First-principles data

formula, symmetry, functional, result
monoclinic Sr2YAgSe4, "P2/m, no. 10", HSE, ρ_calc 5.224 g cm⁻³; mean distance to the closest neighbouring atom 2.946 Å; lattice parameter a 7.329 Å; lattice constant b 4.277 Å; c-axis lattice parameter 7.409 Å; cell angle beta (conventional cell) 109.7 deg
tetragonal CuInSn, "P4/nmm, no. 129", GGA-PBEsol, minimum optical phonon frequency ω_min at the Γ point (imaginary modes negative) 64.77 cm-1; ρ_ph(300 K) in the ab plane 9.157 μΩ·cm; c-axis resistivity due to electron-phonon scattering at 300 K 10.32 μΩ·cm; total EPC strength λ 0.444; electron mean free path (EMFP) at 300 K 11.70 nm
orthorhombic MgCd3In2Bi2, "Fmmm, no. 69", optB88-vdW, mean density of states in a window of roughly ±0.4 eV centred on E_F 0.427 states/eV per atom
tetragonal ordered Hf2.5Zr0.5As4, "I-4, no. 82", r²SCAN, ρ_calc 9.824 g cm⁻³; mean distance to the closest neighbouring atom 2.752 Å; lattice parameter a 8.121 Å; c-axis lattice parameter 8.114 Å; average distance from Hf to its 8 nearest neighbors 2.808 Å; average distance from Zr to its 8 nearest neighbors 2.823 Å